Calculated properties

crystal, symmetry, system, functional, ionization potential (IP) [eV]
(100) ZrO₂ surface, P4₂/nmc, 9.1 Å thick film, PBE, 5.1
(010) InGaAl₂N₄ surface, Cm, 4.8 Å thick film, PBEsol, 5.3
rhombohedral Al4C3, R-3m, "(11-20) surface, 8.3 Å film", PBEsol, 4.8
(112̄0) CuPt-ordered In₂PAs surface, -, 4.2 Å thick film, PBE+D3(BJ), 5.2